{"formula": "ScSi2NbO8", "sg": "I-4m2", "case": "+2.4% biaxial strain in the (001) plane", "xc": "GGA-PBE", "volume [Å³ per atom]": 11.0}